* heavily lanthanum-doped ZnO (P63mc, 2.78% of the zinc replaced, 1.2×10²¹ dopant atoms/cm³), periodic neutral impurities, r2SCAN lattice of the undoped host, spin-orbit coupling neglected: LAK on r2SCAN geometries (remark: the same calculation in HSE06 missed its lab check) calculated doped-minus-undoped band gap difference using the host-like band edges 0.071 eV
* SiGe (F-43m) with Al on 3.7% of the Si sites (8.7×10²⁰ cm⁻³), ordered alloy, periodic array of neutral dopants, at the undoped r2SCAN lattice, no spin-orbit coupling: HSE06 on r2SCAN geometries (remark: this method missed its lab check) calculated doped-minus-undoped band gap difference using the host-like band edges -0.105 eV
* GaAs (F-43m) with Sn on 3.7% of the Ga sites (8.1×10²⁰ cm⁻³), periodic array of neutral dopants, at the undoped r2SCAN lattice, no spin-orbit coupling: TASK on r2SCAN geometries (remark: the same calculation in HSE06 missed its lab check) calculated doped-minus-undoped band gap difference using the host-like band edges -0.094 eV
* InP (F-43m) with Mg on 3.7% of the In sites (7.3×10²⁰ cm⁻³), periodic array of neutral dopants, at the undoped r2SCAN+rVV10 lattice, no spin-orbit coupling: TASK on r2SCAN geometries (remark: the same calculation in HSE06 missed its lab check) calculated doped-minus-undoped band gap difference using the host-like band edges 0.044 eV